Computed values

| Formula | Case | Theory | Remark | Ionization potential [eV] |
|---|---|---|---|---|
| SnGeSe₂ | two-dimensional crystal, biaxial in-plane strain ε = +1.2% | HSEsol | - | 5.3 |
| SnGeO₂ | two-dimensional crystal, +2.4% uniaxial strain along the shortest lattice vector, other dimensions fixed | r²SCAN | - | 5.7 |
| GeAsSe | two-dimensional crystal, biaxial in-plane strain ε = +1% | HSE06+D3(BJ) | - | 6.2 |
| Sn3S4Se2 | sheet, +1% biaxial strain in its plane | GGA-PBEsol | doubtful | 6.2 |
| WSeTe | two-dimensional crystal | GGA-PBEsol | doubtful | 4.7 |
| Hf₄Se₃S₅ | two-dimensional crystal, biaxial in-plane strain ε = +2.4% | HSE06@PBE | - | 6.5 |
| WMoTe₄ | two-dimensional crystal | GGA-PBE | - | 4.8 |
| ZrPtSSe₃ | two-dimensional crystal | HSE06@PBE | doubtful | 5.9 |
| CoNiBr₄ | two-dimensional crystal | GGA-PBE | - | 6.1 |
| CdCl₂ | two-dimensional crystal, biaxial in-plane strain ε = -1% | HSE06 | - | 8.9 |
| CoBrCl | two-dimensional crystal | GGA-PBE | - | 6.0 |
| BiSb₃Se₃Te₃ | two-dimensional crystal | HSE06@PBE | - | 5.4 |
| Hf₂TiSnS₈ | two-dimensional crystal, biaxial in-plane strain ε = +1.6% | HSE06 | - | 7.0 |
| GaSe | sheet | LDA | - | 6.0 |
| Ti₂Cl₃Br₃ | two-dimensional crystal, biaxial in-plane strain ε = +2% | GGA-PBEsol | doubtful | 5.1 |
| Sb2SeTe2 | sheet | GGA-PBE | doubtful | 5.0 |
| MnI2 | sheet, +2% uniaxial strain along a shortest lattice vector, other dimensions held | GGA-PBEsol | - | 5.5 |
| WSSe | two-dimensional crystal, uniaxial ε = +2% along the shortest lattice translation | r²SCAN | - | 5.6 |
| MoW₃S₂Se₆ | two-dimensional crystal, biaxial in-plane strain ε = +1% | GGA-PBEsol | doubtful | 5.5 |
| S3Br | sheet | HSE06@PBE | - | 5.7 |
| GeSb₂S₄ | two-dimensional crystal, biaxial in-plane strain ε = +1% | optB88-vdW | doubtful | 5.3 |
| GeBi₂Te₄ | two-dimensional crystal | LDA | - | 5.4 |
| ScSbSeTe₂ | two-dimensional crystal | HSE06 | - | 5.7 |
| InSbSe3 | sheet, on the lattice of BiSbSe3 | RPBE | doubtful | 5.5 |